Task: estimate the DFT (r2SCAN) result for an O atom (bonded to 1 In and 2 Ga; 3.73 Å from the defect) at an O vacancy (charge 0; the missing O was bonded to 1 In and 2 Zn; nearest metals Zn at 1.6 Å, In at 1.8 Å, Zn at 2.1 Å, Zn at 3.8 Å and In at 4.0 Å) in amorphous InGaZnO4 of low density (5.24 g/cm³) (remark: not checked against measurements; a learned potential made the glass; with the core hole its sign may differ).
Answer: initial-state O 1s binding energy relative to the average for oxygen in the defect-free film 0.54 eV and initial-state contribution to the O 1s binding energy shift, referenced to the same atom with no defect present 0.06 eV